formula  space group  method  N_3d(E_F) of Ti in states/(eV·Ti atom)  N_3d(E_F) of Cu in states/(eV·Cu atom)  N_5s(E_F) of In in states/(eV·In atom)  N_5p(E_F) of In in states/(eV·In atom)
TiCuIn2  P4/mmm, #123  r²SCAN  1.11  0.092  0.014  0.16